Computed values

amorphous InGaZnO_x (In/Ga/Zn molar ratio 1/3/2), Ga atom (bonded to 4 O; 2.31 Å from the defect) at interstitial H (charge -1; as a hydroxyl; nearest metals Ga at 2.3 Å, Zn at 2.5 Å, Zn at 3.0 Å, In at 3.2 Å and Zn at 3.4 Å) by HSE06 on r²SCAN geometries (remark: such values missed their lab check; a learned potential made the glass; metals trap two of the electrons, and in HSE06 such forms are almost never as stable as charge +1) → ⁷¹Ga quadrupole coupling constant (C_Q) 6.4 MHz
the reaction Ni(iPr-dad)* → Ni* + iPr-dad* on Al-terminated NiAl(100), iPr-dad: 1,4-diisopropyl-1,4-diazabutadiene by optB88-vdW//rev-vdW-DF2 (remark: the same calculation in rev-vdW-DF2 missed its lab check; the saddle has no imaginary mode on a rigid slab; the barrier may be too low, as DFT didn't follow the whole path; an earlier saddle may be higher) → activation energy (E_a) relative to the adsorbed reactant state 0.71 eV
amorphous InGaZnO_x (In/Ga/Zn molar ratio 2/1/1), 21 O atoms (those within 4 Å of the defect) at an O vacancy with one H 3.7 Å away (charge -1; as H on metal; the missing O was bonded to 1 In, 1 Ga and 1 Zn; the metals nearest to the vacant site are In at 2.2 Å, In at 2.6 Å, Ga at 3.3 Å, Zn at 3.6 Å and Ga at 3.8 Å) by r²SCAN (remark: not checked against measurements; a learned potential made the glass; it may ionize in a larger cell; metals trap two of the electrons, and in HSE06 such forms are almost never as stable as charge +1; includes a lasting rearrangement of the glass; without the cell's charged background, about 0.2 eV higher per unit of positive charge) → average defect-induced change in the initial-state O 1s binding energy of the same atoms -0.07 eV
CH3-functionalized amorphous SiO2 (4.1 Si-CH3 per nm²), recoil ejection of Si from the surface, kick along the outward normal to the Si atom, which has 4 Si-O bonds to the surface and lies 5.60 Å below the highest atom, 1.45 nm² cell at 0 K, one trajectory after a recoil of 28.22 eV by r²SCAN molecular dynamics (remark: a learned potential made the glass) → atomic-sphere-projected spin magnetic moment of the silicon at 117.99 fs into the trajectory 0.51 μ_B, atomic-sphere-projected spin magnetic moment of the silicon at 135.99 fs into the trajectory 0.53 μ_B
the reaction Zn(C2H5)2* → Zn(C2H5)* + C2H5* on Ir(111) precovered with 6.8 Cl per nm², 1.03 nm² cell by RPBE//rev-vdW-DF2 (remark: an adsorbed state may be short-lived; it may split as it lands; the saddle is mainly another motion than the bond's breaking; the reactant is unbound in this method, so this means little) → activation energy (E_a) relative to the adsorbed reactant state 0.11 eV
clean GaN(10-10) slab, Cl atom (bonded to Cl) of intact adsorbed Cl2, coverage 1.01 per nm² by r²SCAN on r²SCAN+rVV10 geometries (remark: at best metastable, as a reacted form is lower) → Cl Bader charge (ground state) -0.24 e
cubic boron nitride, V_N-Be_B complex, charge 0, atom: N with 3 B at 1.52 to 1.54 Å and 1 Be at 1.63 Å, 1.6 Å from the defect by HSE06 ΔSCF on r²SCAN geometries (remark: such values missed their lab check) → change in nitrogen 1s binding energy from its perfect-crystal value -0.98 eV
amorphous Si2N2O with 1.7 NH2, 3.4 OH and 3.4 NH per nm², etch step (*N)(*O)2SiF + H2O(g) → (*N)(*O)SiF(OH) + *OH (H2O breaking the Si-O back bond), at the Si that starts bonded to F at 1.59, O at 1.62, O at 1.62 and N at 1.70 Å, whose 1.62 Å bond breaks, 1.18 nm² cell by transition-state theory on RPBE//r²SCAN+rVV10 (remark: r2SCAN+rVV10 missed its lab check on barriers; its edge-sharing tetrahedra may be unusually reactive; one patch of a glass that a learned potential made; one site of one small amorphous model; the surface is metastable, as it has a lower form) → log10(r/s⁻¹) for barrier crossing per vacant site from the gas at 1 Torr and 250 °C -9.6, log10(r/s⁻¹) for barrier crossing per vacant site from the gas at 1 Torr and 600 °C -4.8, log₁₀ of the surface reaction rate constant k (s⁻¹) from the adsorbed state at 25 °C -13.9, log₁₀ of the surface reaction rate constant k (s⁻¹) from the adsorbed state at 250 °C -2.5, log₁₀ of the surface reaction rate constant k (s⁻¹) from the adsorbed state at 600 °C 3.6